DFT results

half-Heusler titanium cobalt antimonide, neutral H in an interstitial position (H_i), 24-atom cell, from the pure elements
functional: r2SCAN
defect formation energy: 1.3 eV

ordered Ge0.0625Si0.9375 (Cm), neutral vacant Si site (VSi) (site 14 of 15), 48-atom cell, Si-rich
functional: MACE-MPA-0 (machine-learned potential)
defect formation energy: 1.8 eV

ordered Cd0.5Hg0.5Se0.5Te0.5 (P3m1), neutral vacant Te site (VTe), 36-atom cell, from the pure elements
functional: LDA
remark: doubtful: it includes the strain energy of another functional's geometry
defect formation energy: 2.9 eV

ReMoS3Se (P3m1), neutral vacant Re site (VRe), 24-atom cell, from the pure elements
functional: SevenNet-l3i5 (machine-learned potential)
remark: doubtful: it includes the strain energy of another functional's geometry
defect formation energy: 1.2 eV

GaAl2N3 (P3m1), neutral N vacancy (next to 1 Al and 3 Ga), 24-atom cell, from the pure elements
functional: PET-OMat-S (machine-learned potential)
defect formation energy: 2.9 eV

Al3As2Sb (P3m1), neutral As antisite on the Sb site (AsSb) (site 2 of 2), 36-atom cell, from the pure elements
functional: r2SCAN
remark: doubtful: it includes the strain energy of another functional's geometry
defect formation energy: -0.8 eV

AlYLiSi2 (Imm2), neutral Li antisite on the Al site (LiAl), 35-atom cell, from the pure elements
functional: MACE-MPA-0 (machine-learned potential)
defect formation energy: 0.2 eV

B20 GaPt, neutral vacant Ga site (VGa), 32-atom cell, Ga-rich
functional: PBE
defect formation energy: 1.9 eV